Calculations on a neutral S-on-C antisite in Zr$_3$C$_2$S in P6$_3$/mmc, #194 (relative to the pure elements, supercell of 48 atoms) with DFT-PBEsol yield a defect formation enthalpy ΔH$_f$ of -0.2 eV. Calculations on a neutral Rh vacancy defect in Ti$_4$RhPd in P4/mmm, #123 (relative to the pure elements, supercell of 54 atoms) with DFT (r2SCAN) yield a defect formation enthalpy ΔH$_f$ of 2.8 eV.